Computed values

1. InPd₁₄Sc (P4/mmm, No. 123): DFT-r2SCAN Sc 3d orbital occupancy per atom 1.6, centre of gravity of the occupied Sc 3d states with respect to the Fermi energy -2.77 eV, Pd 4d orbital occupancy per atom 9.3, centre of gravity of the occupied Pd 4d states with respect to the Fermi energy -2.52 eV, In 5s orbital occupancy per atom 1.1, centre of gravity of the occupied In 5s states with respect to the Fermi energy -6.53 eV
2. Pt₄Ta₃ (I4/mmm, No. 139): DFT-r2SCAN small-sphere absorption in water over the 400–700 nm range 7.9 μm²/μm³, small-sphere absorption in water over the 700–1350 nm range 4.9 μm²/μm³
3. Cd₂Eu (Imma, No. 74): DFT-r2SCAN formation energy from the elements -0.38 eV per atom
4. Sc₃CSeF (P2₁/m, No. 11): DFT-r2SCAN closest Sc–F contact distance 2.13 Å, closest Sc–C contact distance 2.23 Å, closest Sc–Se contact distance 2.75 Å
5. C₁₀H₈Br₄Cu₂S₈ (P2₁/c, No. 14): r2SCAN+rVV10 Cu 3d orbital occupancy per atom 9.7, centre of gravity of the occupied Cu 3d states with respect to the Fermi energy -1.39 eV, C 2p orbital occupancy per atom 3.0, H 1s orbital occupancy per atom 0.6, centre of gravity of the occupied H 1s states with respect to the Fermi energy -6.31 eV, S 3p orbital occupancy per atom 3.8
6. IrY₂Si₃ (Fmmm, No. 69): DFT-r2SCAN L* 73, a* coordinate in CIELAB color space 1, CIELAB yellow-blue coordinate b* -2, CIELAB chroma C* 2
7. ScMgPt2 (P4/mmm): DFT-r2SCAN Sc 3d PDOS at EF (states/eV/Sc atom) 0.39, Pt 5d PDOS at EF (states/eV/Pt atom) 0.13
8. Ti2MoIr (P4/mmm): DFT-r2SCAN density of states at the Fermi level with spin-orbit coupling 0.63 per eV per atom
9. Rh₃CaSi₇ (R3̄c, No. 167): DFT-r2SCAN optical reflectivity R at 450 nm 51 %, optical reflectivity R at 550 nm 44 %, optical reflectivity R at 633 nm 46 %, optical reflectivity R at 650 nm 48 %
10. InGa3O6 (P-1): GW (G0W0 from r2SCAN) calculated energy gap 4.37 eV [measured: (In0.25Ga0.75)2O3 (alloy): band gap 4.55 eV (PLD film)]
11. Fe₂Na₄O₅ (P2₁/c, No. 14): DFT-HSE06 magnitude of the largest Fe magnetic moment within atomic spheres 3.69 Bohr magnetons, magnitude of the largest O magnetic moment within atomic spheres 0.23 Bohr magnetons
12. Fe₂ZrSi₂ (I4/mmm, No. 139): DFT-HSE06 calculated energy gap 0.00 eV
13. In₃AsTeSe₂ (Cm, No. 8): r2SCAN+rVV10 average atomic basin volume of indium from Bader analysis 22.6 Å³, average atomic basin volume of arsenic from Bader analysis 32.1 Å³, average atomic basin volume of tellurium from Bader analysis 41.8 Å³, average atomic basin volume of selenium from Bader analysis 37.7 Å³
14. Ba2CuAu3As4 (P-4m2): DFT-r2SCAN DOS(EF) 0.41 per eV per atom
15. K4AgF5 (I4/m): DFT-r2SCAN avg. Bader charge (K) 0.87 e, avg. Bader charge (Ag) 0.72 e, avg. Bader charge (F) -0.84 e
16. ZrCuLiS₃ (P2₁/m, No. 11): DFT-r2SCAN energy above the convex hull 72 meV per atom, atomization energy per atom 4.66 eV per atom, volumetric mass density 4.11 g/cc